Simulation summary

## AgAl$_3$ (Pm$\bar{3}$m)
optB88-vdW results
remark: doubtful
mixing energy relative to Ag and Al in the Fm$\bar{3}$m structure: 57.40 meV per atom